Computed values

Formula  Symmetry  Case  Functional  Result
La3AlO (lanthanum aluminum oxide)  Pm-3m  -  optB88-vdW  density of states within about 0.2 eV of the Fermi level 0.524 states/eV per atom
Pt-Pd compound Pt5Pd  Cmmm  sheared by +4.5% between the [001] and [100] axes  PBEsol  density of states within about 0.2 eV of the Fermi level 1.716 states/eV per atom; energy relative to the unstrained cell 7.818 meV/atom; shear stress 3.878 GPa